Computed values

According to DFT-HSE06, the B_Ge-S_Ge associate in Ge (at the measured lattice, charge 0, spin 1/2, about Cs symmetry, nucleus: Ge with 4 Ge at 2.45 Å, 6.12 Å from the atom with the most spin, mean of 2 alike) (remark: the isotropic part lacks core polarization) has an isotropic component of the germanium-73 hyperfine tensor of -11.6 MHz and a b(⁷³Ge) (hyperfine tensor with A∥ = a + 2b) of -1.06 MHz.

At the r2SCAN+rVV10 on rescaled r2SCAN geometries level, B bound to the N vacancy in V₂N in P3̄1m (minimum-energy N site, B bound to 6 V, vacancy formation energy included, B source α-rhombohedral B, removed N relative to the element) (remark: not checked against measurements) shows a heat of solution without zero-point correction of 2.34 eV.

According to LAK on r2SCAN geometries, wurtzite CdS, space group P6₃mc (No. 186), doped with Cl at 2.78% of the S sites (5.5×10^20 cm^-3) (periodically repeated neutral impurity, at the pure host's r2SCAN+rVV10 lattice constants, SOC not included) (remark: not checked against measurements) has a rigid-band EF − E_CBM of the pure host at equal electron concentration of 0.887 eV and a g(EF) of the undoped host in the rigid-band model at equal electron concentration of 1.3e+21 per eV per cm³.

According to TASK on r2SCAN geometries, sulfur-doped SiGe (F-43m) with a dopant concentration of 3.7×10²⁰ atoms/cm³ (1.56% of the germanium replaced) (ordered alloy, periodic neutral dopants on -43m-symmetry sites, pristine r2SCAN cell, no SOC) (remark: not checked against measurements; another form is close in energy, and other methods may prefer it; its carriers are neither clearly free nor bound) has a VBM shift upon doping, with host-core alignment of -0.049 eV, a spectral weight PKm(k) of the valence band edge state of 97 % and a sulfur character of the valence band edge of 0.6 %.

At the r2SCAN+rVV10 level, a free-standing (011) film of 8 cation layers cut from monoclinic (P21/c) Hf0.5Zr0.5O2 (Hf and Zr in alternate planes, with 3 NH3 taken up on each face per 38 Å² cell) (remark: not checked against measurements; sensitive to the arrangement of H) shows an interlayer relaxation between cation layers 7 and 8 relative to the bulk (numbered from the surface with the higher vacuum level) of -2.6 %.

At the optB88-vdW//rev-vdW-DF2 level, *MoOF₄ → *MoOF₃ + *F on Mo(110) predosed with fluorine to 10.7 atoms nm⁻² (lateral cell area: 1.12 nm²) (remark: the same calculation in rev-vdW-DF2 missed its lab check on clean surfaces' barriers; the layer rearranges into a higher form than its reference, and a lower one may exist; an adsorbed state may be short-lived; the layer has a lower arrangement that the search missed) shows a forward activation barrier from the adsorbed reactant of 0.17 eV.

At the rev-vdW-DF2 on r2SCAN+rVV10 geometries level, one Kr atom in GeS₂ in non-crystalline form (at one supercell's bottleneck, with a closest Kr–S contact of 3.22 Å and its centre 1.94 Å from the nearest atom of the empty host) (remark: not checked against measurements; a learned potential made the glass) shows an Ea for permeation (highest transition state on the easiest route through the glass vs. the free gas) of 0.95 eV and a diffusion barrier (highest point on the lowest-barrier path through the glass, relative to the lowest-energy site) of 1.10 eV.

According to DFT-r2SCAN, the B_Ga-Mg_Ga associate in GaAs (charge -1, Cs symmetry, atom: the defect's B, with 4 As as neighbours) has an on-site IFC along the stiffest principal axis (rest of the lattice fixed) of 10.6 eV/Å², an on-site IFC (intermediate axis, other atoms fixed) of 9.12 eV/Å² and a self-force constant along the softest principal axis with the rest of the lattice frozen of 8.42 eV/Å².

At the r2SCAN+rVV10 level, monoclinic Hf₀.₅Zr₀.₅O₂, space group P21/c, with Ga on 3.12% and P on 3.12% of cation sites (fully relaxed, single Hf₁₅Zr₁₅GaPO₆₄ SQS) (remark: not checked against measurements) shows a relative energy with respect to the ferroelectric Pca2_1 phase of -42.9 meV per formula unit.

At the LAK with a full core hole on r2SCAN geometries level, an O atom (neighbours Ga at 1.82 Å (which has 4 O), Zn at 1.94 Å (4 O), In at 2.13 Å (5 O)) in amorphous In-Ga-Zn oxide (In:Ga:Zn = 2:3:1) (defect-free, quenched sample 5, 1 eV broadening, energy scale calibrated to ZnO's measured peak) (remark: such values missed their lab check; a learned potential made the glass) shows an E_onset (O K-edge, σ = 0.25 Mb) of 532.05 eV, an O K-edge XAS intensity-weighted average energy (IWAE, 528–548 eV) of 538.40 eV, an O K-edge XANES peak energy (peak 1 of 3) of 533.4 eV, an energy position of oxygen K-edge XANES peak 2 of 3 of 536.8 eV and a position of the 3rd of 3 oxygen K-edge X-ray absorption peaks of 542.4 eV.

According to DFT-PBEsol, the band of the O-H stretch of hydrogen-bonded OH bonded to two Hf (one mode per cell) at the reacting site before the step O-H* + AlMe3 → O-AlMe2* + CH4 on hydroxylated monoclinic HfO₂(1̄11) with terminal and bridging OH densities of 2.3 and 2.3 nm⁻² respectively (A_cell = 1.3 nm²) (remark: such values missed their lab check in r2SCAN+rVV10) has a harmonic normal-mode frequency of 2687 cm-1.

At the rev-vdW-DF2 level, an ordered monolayer of the phosphonic acid C12H27O3P (R-PO(OH)2 → RPO3* + H2, R = dodecyl) on adsorbate-free Al(111) surface (Γ = 4.84 molecules nm⁻², 1/cell) (remark: not checked against measurements) shows a substrate workfunction (WF) before SAM deposition of 4.32 eV.

At the PBEsol on HSE06 geometries level, the point defect Os_Mg in MgO (charge +3, spin 3/2, about Oh symmetry, nucleus: Os with 6 O at 1.96 to 1.97 Å, part of the defect and with the most spin) shows an integrated spin magnetization in the atom's Voronoi volume of 1.858 electrons.

According to r2SCAN on r2SCAN+rVV10 geometries, a surface Zr atom (bonded to 6 O, and to C of the adsorbate; 1.4 Å below the adsorbate-free surface's top heavy atom) beside intact adsorbed GaMe3 on pristine (1̄11) facet of m-ZrO₂ (adsorbate coverage of 0.75 per nm²) has a Bader atomic charge q(Zr) in the electronic ground state of 2.64 e and a Bader charge of Zr with the core hole (hole charge included) of 2.67 e.

At the r2SCAN-D4//ωB97X-D3(BJ) level, the exchange reaction WBr₅(g) + Al(CH₃)₃(g) → W(CH₃)Br₄(g) + Al(CH₃)₂Br(g) (remark: not checked against measurements; strong spin-orbit coupling is left out) shows a 298 K reaction enthalpy of -69.1 kJ/mol.

At the r2SCAN+rVV10 level, Ce-substituted Pca2₁ HfO₂, 12.5% of cation sites (in-plane lattice fixed to the polar phase's (001) plane at +2% biaxial strain, most stable orientation of this phase, one Hf₂₈Ce₄O₆₄ special quasirandom structure) shows an effective number of nearest neighbors of Ce of 6.7, an average first-shell bond length of Ce of 2.280 Å, an effective number of nearest neighbors of Hf of 6.6, an average first-shell bond length of Hf of 2.142 Å, an effective number of nearest neighbors of O of 3.3 and an average first-shell bond length of O of 2.153 Å.